* InGaZnO4 in a low-density amorphous state at 5.24 g/cm³, O atom (bonded to 1 In and 2 Ga; 3.54 Å from the defect) at an O vacancy holding one H (charge +1; as H on metal; the missing O was bonded to 2 In, 1 Ga and 1 Zn; nearest metals Ga at 1.8 Å, Zn at 2.0 Å, In at 2.5 Å, In at 3.1 Å and In at 3.7 Å): r2SCAN meta-GGA (remark: not checked against measurements; a learned potential made the glass; without the cell's charged background, about 0.2 eV higher per unit of positive charge; with the core hole its sign may differ) initial-state chemical shift of the O 1s binding energy from its mean in the defect-free film 0.07 eV, initial-state contribution to the O 1s binding energy shift, referenced to the same atom with no defect present -0.27 eV